Simulation summary

Formula & Case & Method & Remark & Result \\
\hline
β-Si$_3$N$_4$(0001) with NH$_2$ at 6.0 × 10¹⁴ cm⁻² and NH at 6.0 × 10¹⁴ cm⁻² & reaction NH2* + aniline → NHPh* + NH3 (surface group's replacement), 1.50 nm² supercell & HSE06-D3(BJ)//r2SCAN+rVV10 & - & calculated electronic gap of the thin slab model with its surface states prior to the reaction step 4.14 eV; E$_{HOMO}$ − E$_{vac}$ of the slab before the reaction step -4.87 eV; lowest unoccupied energy level of the starting slab with respect to vacuum -0.73 eV; calculated HOMO–LUMO gap of the thin slab after reaction (including surface states, any gaseous by-product removed) 4.25 eV; vacuum-referenced highest occupied level of the reacted slab once any volatile product has desorbed -5.12 eV; vacuum-referenced LUMO level of the slab after the step and desorption of any gaseous product -0.87 eV \\
α-cristobalite SiO$_2$(101) with a single-silanol density of 4.9 nm⁻² & reaction Y-O-H* + InMe3 → Y-O-InMe2* + CH4 (next cycle's ligand exchange; following O-H* + YCp3 → O-Y(C5H5)2* + CpH and then O-Y(C5H5)2* + H2O → O-Y(C5H5)(OH)* + CpH and then O-Y(C5H5)(OH)* + H2O → O-Y(OH)2* + CpH; the grafted Y is bonded to three O and one OH of the surface), 1.63 nm² supercell & r2SCAN+rVV10 & a surface group had already gained or lost an atom, unlike in the equation; the reference surface relaxed to a lower form; the starting fragment isn't quite the equation's & calculated electronic gap of the thin slab model with its surface states prior to the reaction step 5.22 eV; calculated electronic gap of the thin slab model with its surface states in the TS structure 3.68 eV; calculated HOMO–LUMO gap of the thin slab after reaction (including surface states, any gaseous by-product removed) 4.10 eV \\